Relaxed structures from a DFT study of interstitial Cu at the threading screw (c-type) dislocation in GaN (P63mc)

They can include metastable forms and reference structures, such as a clean host or a free molecule. Learned potentials proposed many of the starting structures, and made any amorphous part.

The defect in the dipole's cell (CuGa336N336, charge -2, net moment 1 μB), relaxed in r2SCAN:
673
Lattice="17.5781 -19.2567 2.5678 20.6375 19.2567 -2.5087 0 0 10.3674" pbc="T T T"
N 15.407 13.258 -1.416
N 16.979 10.516 -1.347
N 23.315 10.564 -1.29
N 24.899 13.327 -1.278
N 20.144 10.548 -1.24
N 18.555 13.306 -1.196
N 21.726 13.323 -1.156
N 23.298 16.091 -0.983
Ga 13.752 8.688 -0.928
Ga 26.533 8.71 -0.859
N 20.127 16.083 -0.949
Ga 15.356 11.431 -0.815
Ga 15.345 5.944 -0.661
Ga 24.928 5.983 -0.651
Ga 16.946 8.692 -0.687
Ga 23.333 8.726 -0.651
Ga 24.929 11.471 -0.715
Ga 20.139 8.713 -0.593
Ga 18.538 11.456 -0.623
Ga 21.732 11.47 -0.59
Ga 16.935 14.206 -0.593
Ga 18.544 5.958 -0.507
Ga 21.737 5.972 -0.502
Ga 20.127 14.213 -0.462
Ga 23.322 14.219 -0.501
Ga 16.951 3.21 -0.326
Ga 20.141 3.221 -0.276
Ga 23.324 3.229 -0.338
Ga 18.523 16.962 -0.251
N 4.252 3.238 -0.244
Ga 21.707 16.964 -0.221
N 30.573 1.215 -0.097
Ga 12.194 0.461 0.025
Ga 15.379 0.466 -0.005
Ga 18.558 0.468 0.003
Ga 21.722 0.476 0.004
Ga 24.861 0.478 -0.025
N 7.495 3.225 0.062
N 32.835 3.32 0.067
N 9.261 0.387 0.239
Ga 2.634 2.287 0.24
Ga 23.375 -2.274 0.352
Ga 5.828 2.283 0.36
Ga 34.437 2.298 0.411
Ga 13.822 -2.283 0.49
N 9.052 5.942 0.499
N 31.219 6.004 0.536
Ga 26.562 -2.283 0.555
Ga 24.975 -5.037 0.745
N 10.619 8.692 0.682
N 8.947 -3.146 0.79
N 10.736 3.209 0.808
N 29.653 8.756 0.775
N 7.431 -5.926 0.939
Ga 12.242 -5.024 0.924
Ga 10.633 -2.245 0.949
Ga 9.049 2.382 0.876
N 29.427 3.375 0.851
Ga 7.394 5.028 0.874
Ga 32.896 5.102 0.893
Ga 31.228 2.627 0.966
N 12.22 5.937 0.966
N 28.003 6.051 0.97
N 13.792 8.688 1.027
Ga 28.135 -5.052 1.133
N 31.465 -3.268 1.095
Ga 8.986 7.774 1.141
N 26.465 8.768 1.096
N 15.392 11.432 1.138
Ga 10.649 -7.774 1.166
N 24.892 11.511 1.24
N 5.816 -3.166 1.328
N 15.368 5.916 1.296
N 24.86 6.006 1.301
N 16.963 8.682 1.267
N 23.297 8.742 1.302
N 18.552 11.462 1.33
Ga 29.741 -7.808 1.417
Ga 9.063 -4.986 1.38
Ga 29.828 -2.25 1.377
N 13.795 3.134 1.438
N 26.378 3.291 1.363
Ga 10.582 5.02 1.388
Ga 29.638 5.141 1.407
N 18.544 5.933 1.448
N 20.132 8.71 1.36
N 21.72 11.488 1.363
N 16.978 14.221 1.362
Ga 7.48 -7.776 1.522
N 34.544 -3.175 1.501
Cu 29.633 0.054 1.452
N 21.713 5.958 1.452
Ga 12.163 7.783 1.526
N 20.138 14.238 1.492
N 23.307 14.257 1.454
Ga 31.347 -5.082 1.649
N 27.74 0.587 1.573
N 16.961 3.165 1.631
N 23.286 3.202 1.616
Ga 28.093 7.85 1.589
Ga 13.754 10.535 1.627
N 7.164 -0.375 1.672
N 20.132 3.183 1.679
Ga 26.515 10.585 1.742
N 18.555 16.997 1.704
N 21.717 17.003 1.734
Ga 5.877 -5.034 1.8
N 4.172 -0.393 1.814
N 32.983 -0.34 1.835
Ga 15.346 7.78 1.833
Ga 15.364 13.258 1.816
Ga 7.397 -2.256 1.901
N 1.042 -0.409 1.858
N 36.113 -0.405 1.915
N 24.843 0.429 1.926
Ga 28.009 2.394 1.887
Ga 13.75 5.025 1.865
Ga 26.49 5.12 1.856
Ga 24.914 7.839 1.874
Ga 16.949 10.525 1.884
Ga 23.326 10.571 1.941
N 12.245 0.288 1.981
N 15.402 0.394 1.95
N 18.564 0.418 1.958
N 21.719 0.428 1.959
Ga 18.543 7.789 1.998
Ga 21.733 7.809 2.011
Ga 20.136 10.548 1.99
Ga 18.538 13.288 2.032
Ga 24.924 13.325 1.951
Ga 32.918 -2.271 2.107
Ga 12.227 2.218 2.056
Ga 16.947 5.04 2.097
Ga 23.325 5.069 2.094
Ga 21.728 13.306 2.074
Ga 4.25 -2.282 2.197
N 2.63 2.351 2.196
Ga 20.14 5.052 2.166
Ga 23.32 16.058 2.245
N 15.405 -16.016 2.33
N 18.618 -16.02 2.262
N 17.009 -2.337 2.28
N 20.194 -2.33 2.253
N 23.386 -2.33 2.312
Ga 8.805 0.342 2.315
Ga 15.376 2.287 2.319
Ga 24.908 2.326 2.266
N 5.809 2.376 2.309
Ga 20.124 16.044 2.279
N 13.833 -2.36 2.441
Ga 18.556 2.299 2.396
Ga 21.735 2.309 2.392
N 34.474 2.376 2.37
N 17.013 -13.28 2.52
N 20.218 -13.284 2.518
N 18.611 -5.071 2.484
N 21.805 -5.072 2.518
N 26.614 -2.327 2.527
N 18.614 -10.545 2.615
N 17.016 -7.805 2.639
N 20.213 -7.809 2.614
N 15.418 -5.077 2.593
Ga 2.61 0.461 2.597
Ga 5.72 0.471 2.593
N 23.427 -13.296 2.692
N 13.821 -13.241 2.683
N 21.817 -10.55 2.683
N 15.418 -10.531 2.703
N 23.412 -7.81 2.741
N 25.002 -5.063 2.702
Ga 16.995 -0.454 2.701
Ga 20.159 -0.448 2.697
Ga 23.316 -0.436 2.708
Ga 26.495 -0.385 2.657
Ga 34.538 0.464 2.683
Ga 37.678 0.457 2.673
Ga 31.499 0.618 2.746
Ga 17.014 -16.969 2.814
N 13.815 -7.806 2.814
Ga 13.84 -0.458 2.758
N 8.966 2.268 2.832
N 7.423 5.055 2.827
N 32.879 5.157 2.847
N 25.015 -10.563 2.907
N 12.205 -10.519 2.942
N 12.232 -5.085 2.876
N 10.679 -2.42 2.909
N 31.297 2.552 2.861
N 26.599 -7.815 3.011
Ga 18.612 -3.202 2.975
Ga 21.796 -3.196 2.997
Ga 4.207 3.211 2.983
Ga 15.423 -14.215 3.149
Ga 18.611 -14.22 3.071
N 10.611 -7.759 3.123
N 28.195 -5.073 3.093
Ga 15.442 -3.208 3.073
Ga 24.995 -3.166 3.136
Ga 10.715 -0.535 3.114
N 9.032 7.758 3.099
Ga 21.794 -14.223 3.153
Ga 20.204 -11.466 3.245
Ga 17.029 -5.956 3.21
Ga 20.209 -5.953 3.176
Ga 17.021 -11.465 3.252
Ga 18.617 -8.71 3.262
Ga 21.799 -8.709 3.317
Ga 23.392 -5.945 3.288
N 9.01 -4.985 3.341
Ga 7.378 3.176 3.275
Ga 32.963 3.293 3.316
N 10.628 4.965 3.35
Ga 23.385 -11.472 3.4
Ga 13.841 -11.438 3.417
Ga 15.437 -8.707 3.358
N 29.786 -7.81 3.374
Ga 13.854 -5.969 3.398
Ga 12.302 -3.238 3.376
N 29.912 -2.466 3.366
N 29.632 5.113 3.359
Ga 24.974 -8.717 3.522
N 7.432 -7.741 3.48
N 12.206 7.744 3.484
N 28.064 7.826 3.548
Ga 12.24 -8.694 3.596
Ga 26.556 -5.954 3.564
N 31.417 -5.093 3.599
Ga 28.187 -3.205 3.598
N 13.794 10.516 3.583
Ga 10.649 -11.444 3.725
Ga 10.655 -5.928 3.746
Ga 8.981 5.921 3.723
N 26.485 10.58 3.698
Ga 28.151 -8.717 3.845
N 5.844 -4.975 3.758
N 27.972 2.315 3.839
N 13.796 4.981 3.823
N 26.463 5.081 3.815
Ga 31.299 5.974 3.767
N 15.379 7.756 3.788
N 24.892 7.822 3.829
N 16.971 10.525 3.836
N 15.389 13.284 3.766
Ga 9.063 -8.682 3.932
N 7.429 -2.17 3.86
Ga 29.806 -0.598 3.872
Ga 29.65 3.257 3.919
Ga 10.574 8.694 3.909
N 20.142 10.549 3.944
N 23.311 10.571 3.896
N 24.895 13.335 3.907
Ga 29.744 -5.963 3.987
Ga 9.079 -3.163 3.995
N 12.241 2.175 4.001
Ga 10.565 3.135 4.002
N 23.305 5.045 4.05
N 18.555 7.775 3.951
N 21.725 7.797 3.965
Ga 29.704 8.731 4.004
N 18.554 13.302 3.986
N 21.723 13.325 4.029
N 32.996 -2.256 4.055
N 16.967 5.008 4.051
N 20.139 5.026 4.12
Ga 7.477 -5.925 4.167
N 4.257 -2.232 4.154
N 24.874 2.29 4.226
Ga 12.155 5.928 4.194
Ga 28.113 5.993 4.23
N 20.121 16.082 4.235
N 23.294 16.094 4.202
Ga 31.37 -3.278 4.32
N 15.381 2.245 4.272
N 21.724 2.274 4.347
Ga 13.751 8.694 4.255
Ga 26.521 8.738 4.33
N 18.555 2.263 4.351
Ga 15.347 11.446 4.366
N 2.655 0.502 4.55
N 5.853 0.533 4.525
Ga 15.345 5.946 4.523
Ga 24.921 5.996 4.535
Ga 16.943 8.698 4.496
Ga 23.327 8.732 4.535
Ga 24.923 11.481 4.471
Ga 5.895 -3.175 4.553
N 26.415 -0.478 4.639
N 34.545 0.501 4.636
N 37.697 0.497 4.627
Ga 26.506 3.267 4.591
Ga 20.137 8.714 4.591
Ga 18.537 11.454 4.561
Ga 21.729 11.472 4.595
Ga 16.936 14.196 4.592
Ga 34.517 -3.228 4.716
N 13.773 -0.508 4.714
N 16.971 -0.491 4.655
N 20.149 -0.485 4.651
N 23.305 -0.484 4.663
N 31.391 0.473 4.736
Ga 13.743 3.198 4.661
Ga 18.543 5.96 4.677
Ga 21.735 5.975 4.682
Ga 20.124 14.213 4.723
Ga 23.319 14.223 4.684
N 17.026 -16.91 4.771
Ga 28.053 0.508 4.816
Ga 23.331 3.238 4.844
N 18.594 -3.226 4.93
Ga 7.506 -0.407 4.912
N 4.256 3.238 4.939
Ga 16.953 3.211 4.858
Ga 20.146 3.222 4.908
Ga 18.511 16.955 4.935
N 18.614 -14.17 5.026
N 15.39 -3.229 5.029
N 21.796 -3.228 4.953
Ga 4.261 -0.451 5.049
Ga 21.7 16.965 4.964
N 15.421 -14.159 5.104
N 21.805 -14.169 5.106
N 20.209 -5.965 5.131
N 25.007 -3.228 5.098
Ga 1.065 -0.462 5.09
Ga 32.944 -0.503 5.069
Ga 36.105 -0.472 5.149
N 10.463 -0.405 5.095
Ga 24.896 0.508 5.139
N 17.014 -11.431 5.206
N 20.212 -11.438 5.198
N 18.612 -8.699 5.215
N 17.006 -5.96 5.164
N 23.414 -5.971 5.245
Ga 12.196 0.462 5.209
Ga 15.382 0.467 5.179
Ga 18.566 0.47 5.188
Ga 21.739 0.48 5.19
N 7.497 3.224 5.246
N 32.902 3.273 5.242
N 15.411 -8.687 5.312
N 21.814 -8.708 5.271
N 12.165 -3.202 5.339
N 23.41 -11.456 5.353
N 13.82 -11.404 5.371
N 13.796 -5.954 5.355
N 9.261 0.388 5.425
Ga 2.64 2.287 5.425
Ga 18.613 -16.046 5.49
N 25.011 -8.73 5.477
N 26.61 -5.978 5.521
Ga 17.007 -2.283 5.509
Ga 20.196 -2.279 5.48
Ga 23.386 -2.266 5.537
Ga 5.83 2.283 5.544
Ga 15.441 -16.043 5.552
N 12.202 -8.684 5.552
N 28.25 -3.2 5.571
Ga 34.498 2.269 5.602
Ga 17.024 -13.292 5.75
Ga 20.2 -13.294 5.747
N 10.614 -11.431 5.683
N 10.591 -5.925 5.706
Ga 18.614 -5.031 5.714
Ga 21.8 -5.029 5.747
Ga 13.824 -2.281 5.673
Ga 26.573 -2.245 5.713
N 9.052 5.939 5.682
N 31.249 5.966 5.724
Ga 18.614 -10.539 5.846
N 28.199 -8.741 5.802
Ga 20.208 -7.785 5.845
Ga 15.428 -5.034 5.824
Ga 31.334 2.251 5.813
Ga 13.859 -13.258 5.921
Ga 23.379 -13.305 5.919
Ga 15.437 -10.527 5.937
Ga 21.796 -10.543 5.912
N 9.021 -8.683 5.888
Ga 17.025 -7.782 5.871
N 29.797 -5.973 5.943
Ga 24.982 -5.018 5.931
N 29.628 3.203 5.863
N 10.619 8.684 5.864
Ga 13.836 -7.782 6.045
Ga 23.392 -7.787 5.969
N 8.947 -3.141 5.974
N 10.738 3.207 5.992
N 29.664 8.732 5.96
Ga 24.979 -10.56 6.135
N 7.43 -5.917 6.123
Ga 12.244 -5.019 6.108
Ga 10.634 -2.242 6.133
Ga 9.05 2.38 6.059
Ga 7.394 5.026 6.057
Ga 32.899 5.036 6.094
Ga 12.243 -10.528 6.173
Ga 26.566 -7.793 6.236
N 12.221 5.934 6.15
N 28.093 5.954 6.185
N 13.795 8.681 6.21
Ga 28.147 -5.015 6.302
N 31.393 -3.186 6.258
Ga 8.985 7.77 6.324
N 26.494 8.729 6.286
N 15.398 11.418 6.318
Ga 10.651 -7.763 6.351
N 16.968 8.675 6.45
N 24.903 11.496 6.426
N 5.814 -3.162 6.512
N 26.509 3.17 6.545
N 15.372 5.912 6.479
N 24.907 5.956 6.489
N 20.141 8.703 6.545
N 23.316 8.722 6.488
N 18.558 11.457 6.515
N 21.727 11.48 6.548
N 16.984 14.212 6.547
Ga 29.74 -7.794 6.601
Ga 9.063 -4.981 6.565
Ga 29.711 -2.248 6.629
N 13.798 3.131 6.622
Ga 10.583 5.018 6.572
Ga 29.737 4.966 6.598
N 18.553 5.927 6.632
N 21.732 5.945 6.637
N 23.311 14.253 6.639
Ga 7.478 -7.765 6.708
N 34.538 -3.195 6.674
Ga 12.164 7.779 6.71
N 20.14 14.237 6.676
Ga 31.327 -5.039 6.818
N 28.239 0.345 6.807
N 16.97 3.162 6.815
N 23.337 3.179 6.802
Ga 28.125 7.788 6.777
Ga 13.759 10.524 6.811
N 7.164 -0.372 6.857
N 20.152 3.176 6.863
Ga 26.526 10.56 6.925
N 18.547 16.998 6.889
N 21.716 17.003 6.918
Ga 5.875 -5.029 6.984
N 1.031 -0.41 7.045
N 4.168 -0.392 6.999
N 32.937 -0.438 7.019
Ga 28.172 2.289 7.041
Ga 13.752 5.023 7.049
Ga 26.541 5.042 7.035
Ga 15.349 7.775 7.017
Ga 15.374 13.239 6.999
Ga 7.397 -2.253 7.085
N 36.082 -0.414 7.106
N 15.409 0.393 7.134
N 18.582 0.416 7.143
N 21.766 0.421 7.145
N 24.967 0.401 7.101
Ga 24.935 7.805 7.057
Ga 16.955 10.517 7.067
Ga 23.335 10.558 7.125
Ga 24.929 13.316 7.135
N 29.487 -0.359 7.186
N 12.248 0.287 7.165
Ga 12.229 2.216 7.241
Ga 18.549 7.784 7.181
Ga 21.743 7.8 7.196
Ga 20.142 10.543 7.175
Ga 18.543 13.283 7.218
Ga 32.911 -2.328 7.296
Ga 16.952 5.037 7.281
Ga 23.347 5.051 7.281
Ga 21.732 13.303 7.258
N 18.629 -16.018 7.445
Ga 4.247 -2.28 7.382
N 20.203 -2.329 7.436
N 2.627 2.35 7.38
Ga 20.151 5.046 7.35
Ga 23.319 16.057 7.428
N 15.434 -16.013 7.507
N 17.013 -2.337 7.463
N 23.405 -2.336 7.495
Ga 8.806 0.342 7.5
Ga 15.381 2.286 7.503
Ga 24.962 2.297 7.466
N 5.808 2.376 7.493
Ga 20.121 16.046 7.463
N 13.835 -2.361 7.625
Ga 18.567 2.297 7.58
Ga 21.76 2.303 7.577
N 34.477 2.338 7.556
N 17.017 -13.279 7.704
N 20.22 -13.284 7.701
N 18.612 -5.071 7.668
N 21.806 -5.071 7.702
N 26.642 -2.4 7.686
Ga 31.306 0.417 7.671
N 18.614 -10.545 7.799
N 17.015 -7.806 7.824
N 20.212 -7.809 7.798
N 15.418 -5.078 7.777
Ga 2.602 0.461 7.782
Ga 5.717 0.472 7.777
N 31.323 2.301 7.759
N 13.819 -13.263 7.875
N 23.426 -13.298 7.875
N 21.816 -10.552 7.866
N 15.415 -10.538 7.89
N 23.409 -7.815 7.923
N 25.001 -5.076 7.886
Ga 13.844 -0.46 7.942
Ga 17.004 -0.454 7.884
Ga 26.58 -0.474 7.862
Ga 20.183 -0.447 7.879
Ga 23.376 -0.441 7.891
Ga 34.473 0.435 7.869
Ga 37.656 0.453 7.856
Ga 17.033 -16.971 7.999
N 13.815 -7.81 7.999
N 8.965 2.268 8.016
N 7.422 5.053 8.01
N 32.858 5.062 8.042
N 25.012 -10.571 8.089
N 12.205 -10.53 8.129
N 12.232 -5.088 8.06
N 10.68 -2.422 8.093
N 26.591 -7.841 8.189
Ga 18.617 -3.2 8.159
Ga 21.805 -3.193 8.181
Ga 4.204 3.209 8.167
Ga 15.431 -14.22 8.335
Ga 18.614 -14.22 8.256
Ga 21.795 -14.224 8.336
N 10.612 -7.767 8.308
N 28.184 -5.153 8.252
Ga 15.444 -3.209 8.257
Ga 25.002 -3.18 8.333
Ga 10.716 -0.536 8.298
N 9.03 7.753 8.282
Ga 17.022 -11.466 8.438
Ga 20.204 -11.466 8.429
Ga 18.616 -8.71 8.446
Ga 17.029 -5.957 8.394
Ga 20.209 -5.952 8.36
Ga 32.85 3.158 8.447
Ga 15.435 -8.712 8.544
Ga 21.796 -8.711 8.501
Ga 23.388 -5.951 8.473
N 9.011 -4.99 8.525
N 29.891 -2.634 8.547
Ga 7.377 3.175 8.459
N 10.627 4.963 8.534
Ga 13.837 -11.457 8.603
Ga 23.382 -11.476 8.583
N 29.788 -7.83 8.557
Ga 13.854 -5.972 8.583
Ga 12.302 -3.24 8.56
N 29.661 4.885 8.561
Ga 24.967 -8.73 8.705
N 7.437 -7.753 8.665
Ga 26.543 -5.99 8.75
N 12.206 7.739 8.668
N 28.081 7.767 8.729
Ga 12.239 -8.705 8.782
N 31.427 -5.13 8.768
Ga 28.149 -3.328 8.817
N 13.798 10.507 8.767
Ga 10.654 -11.479 8.913
Ga 10.655 -5.934 8.931
N 5.847 -4.98 8.942
Ga 8.979 5.918 8.907
Ga 31.265 5.892 8.941
N 26.493 10.558 8.88
Ga 28.149 -8.727 9.029
N 7.429 -2.172 9.044
N 27.914 2.211 8.995
N 13.796 4.979 9.007
N 26.46 5.038 8.985
N 15.381 7.753 8.972
N 24.898 7.806 9.009
Ga 9.065 -8.701 9.116
N 18.558 7.771 9.134
N 21.728 7.793 9.148
Ga 10.573 8.688 9.093
Ga 29.749 -5.989 9.171
Ga 9.079 -3.166 9.179
N 32.993 -2.293 9.247
N 12.239 2.174 9.185
Ga 10.563 3.133 9.185
N 16.967 5.007 9.235
N 23.306 5.035 9.233
Ga 29.704 8.703 9.185
N 4.256 -2.234 9.338
Ga 29.605 -0.911 9.298
Ga 29.702 2.889 9.279
N 20.139 5.024 9.303
Ga 7.478 -5.933 9.35
N 24.86 2.259 9.416
Ga 12.155 5.925 9.378
Ga 28.142 5.902 9.383
Ga 31.391 -3.338 9.525
N 15.378 2.244 9.456
N 18.551 2.262 9.534
N 21.715 2.27 9.528
N 31.256 0.134 9.582
Ga 5.895 -3.178 9.737
N 2.648 0.501 9.734
N 5.85 0.533 9.709
N 26.3 -0.597 9.791
N 16.965 -0.493 9.838
N 20.135 -0.489 9.83
N 23.272 -0.498 9.836
N 34.487 0.506 9.822
N 37.677 0.498 9.809
Ga 13.741 3.197 9.845
Ga 26.495 3.245 9.784
Ga 34.518 -3.237 9.911
N 13.77 -0.51 9.897
N 17.022 -16.915 9.955
Ga 27.884 0.49 10.05
N 18.589 -3.23 10.114
N 21.785 -3.235 10.136
Ga 7.504 -0.407 10.095
N 18.61 -14.174 10.21
N 15.387 -3.233 10.213
Ga 4.256 -0.451 10.232
Ga 32.895 -0.511 10.241
N 15.415 -14.177 10.29
N 21.803 -14.171 10.289
N 17.001 -5.966 10.348
N 20.204 -5.97 10.314
N 24.983 -3.255 10.292
Ga 1.053 -0.459 10.271
Ga 36.074 -0.461 10.327
N 10.462 -0.407 10.278
N 17.009 -11.439 10.391
N 20.208 -11.441 10.382
N 18.608 -8.704 10.399
N 23.403 -5.984 10.429
N 23.406 -11.461 10.537
N 15.405 -8.7 10.497
N 21.808 -8.714 10.455
N 13.793 -5.962 10.539
N 12.164 -3.206 10.523
N 13.807 -11.438 10.555
Ga 15.423 -16.062 10.739
Ga 18.607 -16.05 10.674
N 12.197 -8.704 10.738
N 25.003 -8.744 10.661
N 26.594 -6.013 10.707
Ga 17.004 -2.285 10.692
Ga 20.19 -2.281 10.663
N 28.185 -3.295 10.756
Ga 17.015 -13.301 10.933
Ga 20.196 -13.297 10.931
N 10.606 -11.486 10.87
N 10.59 -5.934 10.89
Ga 18.61 -5.035 10.897
Ga 21.796 -5.034 10.93
Ga 18.609 -10.544 11.029
N 28.196 -8.751 10.987
Ga 20.204 -7.789 11.028
Ga 15.424 -5.038 11.007
Ga 13.83 -13.305 11.096
Ga 23.376 -13.309 11.103
Ga 15.424 -10.544 11.118
Ga 21.793 -10.547 11.096
N 9.021 -8.704 11.072
Ga 17.019 -7.789 11.054
N 29.798 -5.991 11.131
Ga 13.83 -7.793 11.228
Ga 23.387 -7.795 11.153
Ga 24.975 -10.568 11.319
Ga 12.231 -10.557 11.353
Ga 26.559 -7.811 11.423
